Computed values

We ran TASK on r²SCAN geometries on InGaZnO4 (R3m) with V on 11.1% of the Zn sites (1.4×10²¹ cm⁻³) (crystal with Ga and Zn in separate layers, periodic array of neutral dopants, at the undoped r2SCAN lattice, no spin-orbit coupling) (remark: not checked against measurements) and found that its calculated mean energy of the majority-spin V d level in the gap (above the valence band edge) is 2.25 eV, its calculated bottom of the majority-spin V d level in the gap (above the valence band edge) is 2.24 eV, its calculated top of the majority-spin V d level in the gap (above the valence band edge) is 2.26 eV, its filling of the majority-spin V d level in the gap is 100 % and its share on V of the majority-spin V d level in the gap is 84 %.